Relaxed structures from a DFT study of a vacancy of C next to a vacancy of C in C (Fd-3m)

They can include metastable forms and reference structures, such as a clean host or a free molecule. Learned potentials proposed many of the starting structures, and made any amorphous part.

A periodic cell (C214, charge -1, net moment 1 μB), relaxed in HSE06:
214
Lattice="0 0 10.6793 0 -10.6793 0 10.6793 0 0" pbc="T T T"
C 0.445 -10.234 0.445
C 4.006 -10.234 0.444
C 7.567 -10.23 0.441
C 2.229 -8.456 0.448
C 5.782 -8.454 0.447
C 9.348 -8.451 0.443
C 4.005 -6.674 0.444
C 7.568 -6.674 0.446
C 2.226 -4.895 0.445
C 5.786 -4.896 0.443
C 0.445 -3.115 0.445
C 4.006 -3.114 0.444
C 7.566 -3.116 0.443
C 2.225 -1.334 0.445
C 5.787 -1.333 0.442
C 9.346 -1.336 0.446
C 0.455 -6.678 0.455
C 9.345 -4.889 0.454
C 3.117 -9.344 1.336
C 6.677 -9.342 1.332
C 10.234 -9.344 1.334
C 1.34 -7.565 1.34
C 4.895 -7.563 1.334
C 8.456 -7.565 1.334
C 3.115 -5.785 1.335
C 6.676 -5.785 1.334
C 10.237 -5.785 1.338
C 1.335 -4.005 1.335
C 4.896 -4.005 1.334
C 8.456 -4.003 1.338
C 3.115 -2.225 1.334
C 6.676 -2.224 1.332
C 10.234 -2.225 1.336
C 1.335 -0.445 1.335
C 4.896 -0.444 1.333
C 8.457 -0.443 1.332
C 2.225 -10.234 2.225
C 5.785 -10.234 2.223
C 9.345 -10.234 2.225
C 0.445 -8.455 2.227
C 4.005 -8.455 2.224
C 7.566 -8.454 2.225
C 2.227 -6.675 2.227
C 5.786 -6.674 2.224
C 9.345 -6.675 2.227
C 0.446 -4.895 2.227
C 4.005 -4.894 2.224
C 7.565 -4.895 2.225
C 2.225 -3.115 2.225
C 5.785 -3.114 2.223
C 9.345 -3.114 2.226
C 0.445 -1.335 2.226
C 4.005 -1.334 2.224
C 7.565 -1.334 2.223
C 1.334 -9.345 3.116
C 4.894 -9.344 3.112
C 8.455 -9.344 3.116
C 3.116 -7.565 3.114
C 6.675 -7.565 3.114
C 10.234 -7.566 3.117
C 1.334 -5.785 3.117
C 4.894 -5.785 3.114
C 8.454 -5.785 3.116
C 3.114 -4.005 3.115
C 6.675 -4.005 3.114
C 10.234 -4.004 3.115
C 1.334 -2.225 3.116
C 4.895 -2.225 3.114
C 8.455 -2.225 3.113
C 3.114 -0.445 3.115
C 6.675 -0.444 3.113
C 10.234 -0.445 3.116
C 0.442 -10.232 4.009
C 4.004 -10.234 4.004
C 7.564 -10.235 4.004
C 2.226 -8.454 4.003
C 5.781 -8.456 4
C 9.344 -8.455 4.01
C 0.443 -6.675 4.007
C 4.002 -6.675 4.002
C 7.566 -6.678 4.008
C 2.223 -4.895 4.006
C 5.784 -4.895 4.004
C 9.344 -4.894 4.004
C 0.444 -3.115 4.007
C 4.004 -3.115 4.005
C 7.564 -3.114 4.004
C 2.224 -1.334 4.006
C 5.785 -1.334 4.004
C 9.343 -1.338 4.003
C 3.113 -9.345 4.895
C 6.669 -9.341 4.889
C 10.231 -9.343 4.901
C 1.337 -7.568 4.892
C 4.889 -7.565 4.889
C 8.455 -7.568 4.902
C 3.113 -5.785 4.895
C 6.673 -5.787 4.893
C 10.229 -5.783 4.894
C 1.333 -4.006 4.897
C 4.894 -4.005 4.894
C 8.454 -4.005 4.894
C 3.113 -2.225 4.895
C 6.675 -2.225 4.895
C 10.233 -2.226 4.897
C 8.457 -0.45 4.889
C 1.333 -0.444 4.897
C 4.894 -0.445 4.894
C 2.221 -10.232 5.787
C 5.785 -10.234 5.784
C 9.336 -10.227 5.791
C 4.002 -8.455 5.784
C 7.572 -8.46 5.791
C 0.434 -8.449 5.795
C 2.222 -6.675 5.786
C 5.774 -6.678 5.774
C 9.346 -6.691 5.799
C 0.442 -4.898 5.787
C 4.002 -4.894 5.784
C 7.564 -4.897 5.783
C 2.223 -3.115 5.785
C 5.784 -3.115 5.784
C 9.343 -3.117 5.787
C 0.441 -1.332 5.788
C 4.004 -1.335 5.784
C 7.565 -1.334 5.785
C 8.411 -9.389 6.622
C 10.274 -7.526 6.634
C 1.328 -9.343 6.678
C 4.895 -9.344 6.674
C 3.112 -7.566 6.675
C 6.673 -7.567 6.672
C 1.336 -5.783 6.68
C 4.891 -5.785 6.672
C 8.453 -5.808 6.688
C 3.114 -4.004 6.675
C 6.674 -4.006 6.674
C 10.23 -4.013 6.679
C 1.333 -2.226 6.675
C 4.893 -2.225 6.674
C 8.455 -2.225 6.676
C 3.114 -0.445 6.674
C 6.671 -0.446 6.678
C 10.231 -0.438 6.677
C 7.481 -6.63 7.502
C 0.439 -10.227 7.572
C 4.004 -10.234 7.563
C 7.58 -10.219 7.556
C 2.22 -8.455 7.565
C 5.786 -8.451 7.561
C 0.431 -6.691 7.563
C 4.003 -6.675 7.564
C 2.225 -4.893 7.564
C 5.776 -4.889 7.563
C 9.338 -4.911 7.57
C 0.442 -3.117 7.566
C 4.004 -3.114 7.564
C 7.565 -3.117 7.565
C 2.227 -1.338 7.566
C 5.784 -1.336 7.563
C 9.345 -1.33 7.564
C 6.695 -9.322 8.443
C 6.674 -5.794 8.448
C 10.287 -9.389 8.497
C 3.114 -9.344 8.454
C 1.328 -7.568 8.454
C 4.895 -7.565 8.453
C 3.113 -5.785 8.454
C 10.221 -5.808 8.456
C 1.335 -4.005 8.455
C 4.892 -4.003 8.453
C 8.454 -4.012 8.455
C 3.116 -2.225 8.453
C 6.676 -2.224 8.453
C 10.233 -2.225 8.454
C 1.34 -0.45 8.451
C 4.897 -0.443 8.452
C 8.458 -0.434 8.45
C 2.225 -10.235 9.345
C 5.788 -10.23 9.342
C 9.353 -10.219 9.329
C 0.438 -8.46 9.337
C 4.005 -8.454 9.342
C 2.222 -6.678 9.342
C 5.784 -6.674 9.341
C 0.447 -4.897 9.345
C 4.004 -4.895 9.344
C 7.569 -4.904 9.34
C 2.225 -3.114 9.345
C 5.787 -3.116 9.343
C 9.344 -3.117 9.343
C 0.444 -1.334 9.344
C 4.007 -1.334 9.344
C 7.569 -1.33 9.34
C 7.52 -8.479 9.389
C 9.407 -6.63 9.428
C 1.34 -9.341 10.24
C 4.897 -9.342 10.232
C 8.466 -9.322 10.214
C 3.115 -7.565 10.234
C 6.684 -7.558 10.225
C 10.237 -7.567 10.235
C 1.336 -5.787 10.235
C 4.896 -5.785 10.233
C 8.461 -5.794 10.234
C 3.115 -4.005 10.234
C 6.678 -4.01 10.231
C 10.235 -4.006 10.235
C 1.335 -2.225 10.234
C 4.897 -2.224 10.233
C 8.455 -2.224 10.232
C 3.116 -0.445 10.234
C 6.679 -0.44 10.23
C 10.231 -0.446 10.237

A periodic cell (C214, charge +2), relaxed in HSE06:
214
Lattice="0 0 10.6793 0 -10.6793 0 10.6793 0 0" pbc="T T T"
C 0.445 -10.235 0.448
C 4.003 -10.23 0.447
C 7.563 -10.233 0.444
C 5.785 -8.454 0.437
C 9.344 -8.455 0.448
C 4.082 -6.709 0.368
C 7.567 -6.674 0.445
C 5.794 -4.892 0.442
C 9.349 -4.897 0.447
C 2.19 -4.817 0.367
C 0.446 -3.114 0.437
C 4.008 -3.106 0.442
C 7.568 -3.114 0.443
C 2.226 -1.333 0.445
C 5.786 -1.331 0.443
C 9.346 -1.336 0.444
C 2.232 -8.432 0.476
C 0.467 -6.668 0.476
C 10.223 -9.356 1.33
C 3.109 -9.343 1.34
C 6.671 -9.34 1.337
C 1.258 -7.642 1.3
C 8.453 -7.565 1.335
C 4.872 -7.533 1.341
C 6.676 -5.782 1.332
C 10.236 -5.79 1.34
C 1.366 -4.027 1.341
C 4.892 -4.007 1.321
C 8.457 -4.006 1.334
C 3.117 -2.223 1.332
C 6.678 -2.222 1.331
C 10.239 -2.229 1.337
C 1.335 -0.447 1.335
C 4.894 -0.442 1.334
C 8.453 -0.446 1.334
C 2.222 -10.236 2.227
C 5.78 -10.231 2.222
C 9.341 -10.237 2.228
C 0.447 -8.452 2.238
C 7.562 -8.453 2.225
C 3.973 -8.432 2.218
C 5.783 -6.669 2.219
C 9.343 -6.677 2.227
C 0.467 -4.926 2.218
C 7.567 -4.895 2.224
C 2.23 -3.116 2.219
C 5.796 -3.103 2.229
C 9.348 -3.119 2.222
C 0.446 -1.338 2.225
C 4.005 -1.333 2.224
C 7.566 -1.334 2.225
C 4.082 -4.818 2.259
C 1.332 -9.353 3.117
C 4.894 -9.345 3.122
C 8.451 -9.345 3.116
C 6.67 -7.563 3.113
C 10.225 -7.567 3.117
C 4.872 -5.791 3.083
C 8.453 -5.786 3.115
C 3.108 -4.027 3.083
C 6.675 -4.004 3.112
C 10.234 -4.005 3.122
C 1.337 -2.229 3.112
C 4.895 -2.225 3.112
C 8.456 -2.226 3.115
C 3.114 -0.447 3.115
C 6.673 -0.444 3.115
C 10.234 -0.448 3.116
C 3.15 -7.642 3.192
C 1.258 -5.75 3.192
C 0.442 -10.238 4.007
C 4.002 -10.235 4.005
C 7.563 -10.235 4.005
C 2.211 -8.452 4.002
C 5.781 -8.453 4.003
C 9.341 -8.457 4.007
C 0.447 -6.688 4.002
C 3.974 -6.668 3.982
C 7.562 -6.675 4.003
C 2.232 -4.926 3.982
C 5.785 -4.887 4.004
C 9.344 -4.898 4.005
C 0.447 -3.119 4.003
C 4.012 -3.114 4.004
C 7.566 -3.114 4.005
C 2.225 -1.338 4.003
C 5.785 -1.333 4.005
C 9.344 -1.337 4.005
C 3.119 -9.356 4.906
C 6.674 -9.345 4.895
C 10.232 -9.347 4.897
C 1.332 -7.567 4.903
C 4.894 -7.572 4.895
C 8.451 -7.566 4.895
C 3.109 -5.79 4.893
C 6.671 -5.787 4.89
C 10.223 -5.78 4.906
C 1.328 -4.005 4.895
C 4.893 -4.006 4.89
C 8.453 -4.004 4.895
C 3.113 -2.229 4.89
C 6.674 -2.225 4.894
C 10.233 -2.226 4.895
C 1.334 -0.448 4.895
C 4.895 -0.446 4.895
C 8.454 -0.446 4.895
C 2.221 -10.237 5.787
C 5.784 -10.234 5.784
C 9.343 -10.236 5.786
C 0.442 -8.457 5.788
C 4.002 -8.455 5.785
C 7.563 -8.455 5.785
C 2.222 -6.677 5.786
C 5.78 -6.672 5.781
C 9.341 -6.678 5.787
C 0.445 -4.898 5.784
C 4.003 -4.897 5.78
C 7.563 -4.894 5.783
C 2.227 -3.119 5.781
C 5.786 -3.114 5.783
C 9.345 -3.116 5.784
C 0.444 -1.337 5.785
C 4.006 -1.336 5.783
C 7.565 -1.335 5.784
C 1.334 -9.345 6.678
C 4.895 -9.345 6.676
C 8.454 -9.345 6.675
C 3.114 -7.565 6.676
C 6.673 -7.565 6.673
C 10.234 -7.566 6.678
C 1.335 -5.786 6.676
C 4.894 -5.784 6.672
C 8.453 -5.784 6.675
C 3.115 -4.006 6.671
C 6.675 -4.004 6.673
C 10.234 -4.004 6.676
C 1.334 -2.226 6.673
C 4.895 -2.225 6.673
C 8.454 -2.225 6.674
C 3.115 -0.446 6.675
C 6.675 -0.445 6.674
C 10.234 -0.446 6.675
C 0.444 -10.235 7.566
C 4.006 -10.233 7.565
C 7.565 -10.234 7.564
C 2.225 -8.453 7.567
C 5.785 -8.455 7.563
C 9.344 -8.455 7.566
C 0.446 -6.675 7.567
C 4.005 -6.674 7.562
C 7.566 -6.675 7.563
C 2.226 -4.895 7.562
C 5.786 -4.893 7.561
C 9.346 -4.894 7.565
C 0.445 -3.114 7.563
C 4.006 -3.114 7.561
C 7.566 -3.114 7.563
C 2.225 -1.334 7.563
C 5.785 -1.334 7.563
C 9.344 -1.335 7.564
C 3.113 -9.34 8.458
C 6.674 -9.344 8.454
C 10.233 -9.345 8.455
C 1.337 -7.563 8.458
C 4.895 -7.562 8.454
C 8.456 -7.565 8.455
C 3.117 -5.782 8.453
C 6.678 -5.781 8.451
C 10.239 -5.787 8.458
C 1.338 -4.004 8.454
C 4.897 -4.002 8.451
C 8.456 -4.004 8.454
C 3.119 -2.222 8.451
C 6.676 -2.223 8.453
C 10.235 -2.225 8.454
C 1.334 -0.444 8.455
C 4.895 -0.443 8.454
C 8.454 -0.445 8.454
C 2.227 -10.231 9.348
C 5.786 -10.233 9.343
C 9.345 -10.234 9.345
C 0.447 -8.453 9.348
C 4.012 -8.454 9.343
C 7.566 -8.455 9.343
C 2.23 -6.669 9.345
C 5.796 -6.679 9.333
C 9.348 -6.672 9.348
C 0.446 -4.887 9.343
C 4.008 -4.892 9.335
C 7.568 -4.893 9.343
C 2.221 -3.103 9.333
C 5.787 -3.113 9.342
C 9.345 -3.114 9.343
C 0.445 -1.333 9.343
C 4.006 -1.331 9.343
C 7.566 -1.334 9.343
C 1.328 -9.345 10.235
C 4.893 -9.34 10.236
C 8.453 -9.345 10.234
C 6.675 -7.562 10.234
C 10.234 -7.572 10.235
C 4.892 -5.771 10.236
C 8.457 -5.784 10.235
C 3.128 -4.007 10.236
C 6.678 -4.002 10.231
C 10.238 -4.006 10.236
C 1.338 -2.225 10.234
C 4.897 -2.221 10.231
C 8.456 -2.225 10.233
C 3.115 -0.442 10.235
C 6.675 -0.443 10.233
C 10.234 -0.446 10.234
C 3.108 -7.533 10.256
C 1.366 -5.791 10.256

A periodic cell (C214, charge +2), relaxed in HSE06:
214
Lattice="0 0 10.6793 0 -10.6793 0 10.6793 0 0" pbc="T T T"
C 0.447 -10.238 0.442
C 4.012 -10.234 0.443
C 7.566 -10.234 0.444
C 2.225 -8.457 0.443
C 5.786 -8.453 0.444
C 9.344 -8.456 0.445
C 0.443 -6.678 0.447
C 4.002 -6.675 0.444
C 7.563 -6.675 0.445
C 2.212 -4.892 0.442
C 5.781 -4.893 0.442
C 9.341 -4.897 0.447
C 0.448 -3.128 0.442
C 3.974 -3.108 0.422
C 7.562 -3.115 0.443
C 2.232 -1.366 0.422
C 5.786 -1.328 0.443
C 9.345 -1.338 0.444
C 3.113 -9.348 1.33
C 6.675 -9.345 1.333
C 10.234 -9.345 1.335
C 1.334 -7.568 1.335
C 4.895 -7.566 1.335
C 8.454 -7.565 1.335
C 3.119 -5.796 1.345
C 6.674 -5.786 1.335
C 10.232 -5.787 1.336
C 1.332 -4.008 1.343
C 4.894 -4.012 1.335
C 8.451 -4.006 1.335
C 3.11 -2.23 1.333
C 6.671 -2.227 1.33
C 10.223 -2.221 1.345
C 1.328 -0.446 1.335
C 4.893 -0.447 1.33
C 8.453 -0.445 1.335
C 2.227 -10.239 2.22
C 5.786 -10.233 2.223
C 9.345 -10.235 2.224
C 0.445 -8.456 2.224
C 4.006 -8.456 2.223
C 7.565 -8.454 2.224
C 2.222 -6.678 2.227
C 5.784 -6.674 2.224
C 9.343 -6.676 2.225
C 0.443 -4.897 2.228
C 4.002 -4.895 2.224
C 7.563 -4.895 2.224
C 2.223 -3.117 2.225
C 5.781 -3.113 2.22
C 9.342 -3.118 2.227
C 0.445 -1.338 2.224
C 4.003 -1.337 2.22
C 7.564 -1.334 2.223
C 1.334 -9.346 3.113
C 4.896 -9.344 3.112
C 8.455 -9.344 3.114
C 3.115 -7.566 3.115
C 6.675 -7.565 3.114
C 10.234 -7.565 3.115
C 1.334 -5.786 3.117
C 4.895 -5.785 3.115
C 8.454 -5.785 3.115
C 3.114 -4.005 3.116
C 6.674 -4.006 3.113
C 10.234 -4.006 3.117
C 1.335 -2.226 3.116
C 4.894 -2.225 3.111
C 8.454 -2.225 3.115
C 3.115 -0.446 3.111
C 6.675 -0.444 3.112
C 10.234 -0.445 3.115
C 0.445 -10.234 4.002
C 4.006 -10.233 4
C 7.566 -10.234 4.003
C 2.225 -8.453 4.003
C 5.786 -8.454 4.003
C 9.345 -8.454 4.004
C 0.445 -6.675 4.006
C 4.006 -6.673 4.005
C 7.565 -6.675 4.004
C 2.225 -4.894 4.007
C 5.786 -4.895 4.002
C 9.344 -4.895 4.006
C 0.446 -3.115 4.007
C 4.005 -3.114 4.002
C 7.566 -3.115 4.003
C 2.226 -1.335 4.002
C 5.786 -1.334 4
C 9.346 -1.334 4.005
C 3.119 -9.341 4.891
C 6.676 -9.343 4.892
C 10.235 -9.345 4.894
C 1.334 -7.563 4.895
C 4.896 -7.563 4.893
C 8.455 -7.565 4.894
C 3.113 -5.78 4.897
C 6.675 -5.784 4.894
C 10.234 -5.786 4.895
C 1.337 -4.003 4.898
C 4.895 -4.002 4.894
C 8.456 -4.006 4.895
C 3.118 -2.222 4.892
C 6.678 -2.221 4.891
C 10.239 -2.227 4.897
C 1.338 -0.445 4.894
C 4.898 -0.442 4.89
C 8.457 -0.444 4.893
C 2.221 -10.223 5.772
C 5.787 -10.232 5.781
C 9.346 -10.233 5.783
C 0.445 -8.453 5.783
C 4.006 -8.451 5.783
C 7.566 -8.454 5.783
C 2.227 -6.671 5.788
C 5.786 -6.674 5.783
C 9.345 -6.674 5.784
C 0.447 -4.893 5.788
C 4.012 -4.894 5.783
C 7.566 -4.895 5.783
C 2.231 -3.109 5.785
C 5.796 -3.119 5.772
C 9.348 -3.113 5.788
C 0.446 -1.328 5.783
C 4.008 -1.332 5.775
C 7.568 -1.334 5.783
C 1.338 -9.344 6.673
C 4.898 -9.341 6.671
C 8.457 -9.344 6.673
C 3.115 -7.562 6.675
C 6.675 -7.563 6.673
C 10.234 -7.566 6.673
C 1.328 -5.785 6.674
C 4.893 -5.781 6.675
C 8.453 -5.785 6.673
C 3.108 -3.973 6.696
C 6.675 -4.002 6.673
C 10.234 -4.012 6.674
C 1.367 -2.232 6.696
C 4.893 -2.211 6.676
C 8.458 -2.225 6.675
C 3.129 -0.447 6.676
C 6.678 -0.442 6.671
C 10.239 -0.447 6.675
C 4.082 -3.15 7.486
C 2.19 -1.258 7.486
C 0.446 -10.234 7.556
C 4.008 -10.225 7.561
C 7.568 -10.233 7.562
C 2.226 -8.452 7.563
C 5.786 -8.451 7.562
C 9.346 -8.456 7.563
C 0.445 -6.675 7.566
C 4.003 -6.67 7.566
C 7.564 -6.673 7.563
C 2.232 -4.872 7.595
C 5.785 -4.894 7.556
C 9.345 -4.895 7.566
C 0.468 -3.108 7.595
C 7.567 -3.114 7.563
C 5.794 -1.332 7.561
C 9.349 -1.337 7.566
C 6.678 -9.341 8.45
C 10.223 -5.796 8.449
C 1.258 -4.082 8.419
C 4.893 -0.447 8.44
C 3.118 -9.343 8.451
C 10.239 -9.348 8.456
C 1.335 -7.566 8.454
C 4.894 -7.562 8.453
C 8.454 -7.566 8.453
C 3.11 -5.783 8.459
C 6.671 -5.78 8.456
C 4.873 -3.973 8.46
C 8.453 -4.005 8.454
C 6.676 -2.222 8.451
C 10.236 -2.23 8.459
C 1.367 -0.467 8.46
C 8.458 -0.446 8.453
C 2.231 -10.236 9.338
C 5.796 -10.223 9.348
C 9.348 -10.239 9.341
C 0.446 -8.457 9.344
C 4.005 -8.452 9.343
C 7.566 -8.453 9.344
C 2.223 -6.676 9.346
C 5.781 -6.671 9.341
C 9.342 -6.678 9.347
C 3.974 -4.872 9.337
C 7.562 -4.894 9.344
C 5.784 -3.109 9.338
C 9.343 -3.117 9.346
C 0.468 -1.366 9.337
C 7.567 -1.335 9.343
C 0.448 -4.892 9.357
C 4.082 -1.258 9.378
C 1.337 -9.349 10.231
C 4.895 -9.344 10.231
C 8.456 -9.346 10.234
C 3.114 -7.566 10.234
C 6.674 -7.563 10.234
C 10.234 -7.568 10.235
C 1.332 -5.794 10.236
C 4.894 -5.785 10.241
C 8.451 -5.786 10.235
C 6.671 -4.003 10.231
C 10.226 -4.008 10.236
C 4.873 -2.232 10.202
C 8.453 -2.226 10.234
C 3.108 -0.467 10.202
C 6.675 -0.445 10.231
C 10.234 -0.446 10.241
C 3.15 -4.082 10.311
C 1.258 -2.19 10.311

A periodic cell (C214, charge +1, net moment 1 μB), relaxed in HSE06:
214
Lattice="0 0 10.6793 0 -10.6793 0 10.6793 0 0" pbc="T T T"
C 0.449 -10.241 0.441
C 4.012 -10.236 0.444
C 7.568 -10.233 0.445
C 2.226 -8.457 0.442
C 5.786 -8.453 0.445
C 9.347 -8.456 0.444
C 0.446 -6.673 0.443
C 4.003 -6.673 0.445
C 7.564 -6.675 0.445
C 2.224 -4.889 0.448
C 5.785 -4.893 0.446
C 9.343 -4.897 0.445
C 0.449 -3.128 0.44
C 4.001 -3.114 0.448
C 7.565 -3.115 0.444
C 2.232 -1.367 0.425
C 5.792 -1.329 0.448
C 9.347 -1.339 0.443
C 3.114 -9.348 1.33
C 6.676 -9.345 1.334
C 10.236 -9.347 1.333
C 1.336 -7.566 1.333
C 4.895 -7.565 1.334
C 8.455 -7.566 1.334
C 3.116 -5.792 1.345
C 6.675 -5.785 1.335
C 10.234 -5.786 1.335
C 1.335 -4.008 1.34
C 4.904 -4.005 1.346
C 8.453 -4.007 1.335
C 3.117 -2.229 1.336
C 6.676 -2.227 1.334
C 10.229 -2.227 1.339
C 1.335 -0.45 1.331
C 4.895 -0.447 1.332
C 8.457 -0.445 1.333
C 2.227 -10.238 2.22
C 5.787 -10.233 2.224
C 9.346 -10.235 2.222
C 0.446 -8.456 2.222
C 4.006 -8.456 2.223
C 7.566 -8.454 2.224
C 2.224 -6.678 2.228
C 5.785 -6.674 2.225
C 9.345 -6.676 2.224
C 0.445 -4.897 2.226
C 4.006 -4.895 2.228
C 7.565 -4.896 2.225
C 2.225 -3.117 2.225
C 5.789 -3.114 2.229
C 9.343 -3.118 2.226
C 0.447 -1.339 2.222
C 4.005 -1.336 2.223
C 7.566 -1.334 2.224
C 1.335 -9.345 3.111
C 4.896 -9.344 3.113
C 8.456 -9.345 3.113
C 3.115 -7.566 3.116
C 6.675 -7.564 3.114
C 10.235 -7.566 3.113
C 1.335 -5.786 3.116
C 4.895 -5.785 3.117
C 8.455 -5.786 3.114
C 3.115 -4.005 3.117
C 6.677 -4.005 3.116
C 10.234 -4.007 3.115
C 1.336 -2.226 3.114
C 4.896 -2.224 3.115
C 8.455 -2.225 3.114
C 3.116 -0.445 3.112
C 6.676 -0.444 3.113
C 10.235 -0.445 3.112
C 0.445 -10.233 4
C 4.006 -10.233 4.002
C 7.566 -10.233 4.003
C 2.225 -8.454 4.003
C 5.785 -8.453 4.004
C 9.345 -8.454 4.003
C 0.444 -6.675 4.005
C 4.006 -6.674 4.007
C 7.565 -6.675 4.004
C 2.225 -4.894 4.006
C 5.786 -4.895 4.005
C 9.344 -4.896 4.004
C 0.446 -3.115 4.004
C 4.005 -3.114 4.004
C 7.566 -3.115 4.003
C 2.226 -1.335 4.002
C 5.786 -1.333 4.003
C 9.345 -1.334 4.002
C 3.117 -9.342 4.893
C 6.675 -9.343 4.894
C 10.235 -9.345 4.893
C 1.335 -7.564 4.894
C 4.895 -7.563 4.896
C 8.454 -7.564 4.894
C 3.112 -5.781 4.898
C 6.674 -5.784 4.895
C 10.233 -5.785 4.894
C 1.335 -4.004 4.896
C 4.894 -4.002 4.895
C 8.452 -4.005 4.892
C 3.116 -2.223 4.893
C 6.677 -2.222 4.892
C 10.234 -2.227 4.893
C 1.336 -0.444 4.891
C 4.896 -0.443 4.893
C 8.456 -0.444 4.893
C 2.22 -10.225 5.774
C 5.785 -10.233 5.784
C 9.345 -10.233 5.782
C 0.444 -8.453 5.783
C 4.005 -8.452 5.786
C 7.565 -8.453 5.784
C 2.225 -6.671 5.787
C 5.784 -6.673 5.785
C 9.344 -6.674 5.784
C 0.443 -4.893 5.784
C 4.009 -4.892 5.785
C 7.564 -4.895 5.783
C 2.226 -3.111 5.783
C 5.793 -3.118 5.775
C 9.34 -3.114 5.78
C 0.442 -1.329 5.777
C 4.005 -1.333 5.777
C 7.566 -1.333 5.783
C 1.337 -9.345 6.674
C 4.895 -9.344 6.674
C 8.456 -9.344 6.673
C 3.114 -7.56 6.677
C 6.673 -7.563 6.674
C 10.234 -7.565 6.674
C 1.332 -5.781 6.673
C 4.891 -5.779 6.677
C 8.452 -5.785 6.673
C 3.104 -3.974 6.696
C 6.673 -4.002 6.675
C 10.223 -4.005 6.664
C 1.35 -2.235 6.686
C 4.89 -2.213 6.679
C 8.454 -2.224 6.673
C 3.122 -0.453 6.677
C 6.676 -0.443 6.673
C 10.236 -0.447 6.673
C 4.072 -3.144 7.497
C 2.179 -1.273 7.485
C 0.446 -10.236 7.557
C 4.004 -10.232 7.565
C 7.566 -10.233 7.563
C 2.225 -8.452 7.565
C 5.783 -8.452 7.564
C 9.346 -8.456 7.562
C 0.444 -6.673 7.565
C 4 -6.665 7.569
C 7.562 -6.674 7.563
C 2.222 -4.868 7.587
C 5.784 -4.892 7.56
C 9.341 -4.895 7.563
C 0.442 -3.114 7.568
C 7.565 -3.114 7.564
C 5.792 -1.333 7.563
C 9.346 -1.336 7.564
C 1.243 -4.055 8.398
C 4.892 -0.453 8.447
C 3.116 -9.346 8.453
C 6.676 -9.342 8.452
C 10.239 -9.348 8.455
C 1.335 -7.563 8.455
C 4.892 -7.56 8.455
C 8.453 -7.566 8.454
C 3.107 -5.77 8.462
C 6.671 -5.781 8.457
C 10.224 -5.792 8.453
C 4.873 -3.974 8.464
C 8.452 -4.005 8.454
C 6.676 -2.223 8.453
C 10.233 -2.229 8.452
C 1.362 -0.474 8.46
C 8.456 -0.445 8.453
C 2.231 -10.242 9.338
C 5.795 -10.225 9.349
C 9.349 -10.238 9.342
C 0.448 -8.457 9.343
C 4.004 -8.452 9.344
C 7.566 -8.454 9.344
C 2.223 -6.669 9.346
C 5.782 -6.671 9.344
C 9.341 -6.678 9.344
C 0.441 -4.889 9.345
C 3.981 -4.868 9.347
C 7.563 -4.894 9.344
C 5.786 -3.111 9.343
C 9.344 -3.117 9.344
C 0.464 -1.367 9.337
C 7.567 -1.335 9.343
C 4.084 -1.273 9.39
C 1.338 -9.351 10.23
C 4.895 -9.345 10.232
C 8.458 -9.345 10.233
C 3.114 -7.563 10.233
C 6.674 -7.564 10.234
C 10.236 -7.566 10.233
C 1.336 -5.779 10.232
C 4.896 -5.781 10.237
C 8.452 -5.786 10.234
C 6.673 -4.004 10.234
C 10.229 -4.008 10.234
C 4.883 -2.235 10.219
C 8.455 -2.226 10.233
C 3.109 -0.474 10.206
C 6.677 -0.444 10.233
C 10.238 -0.45 10.234
C 3.171 -4.055 10.326
C 1.282 -2.211 10.287
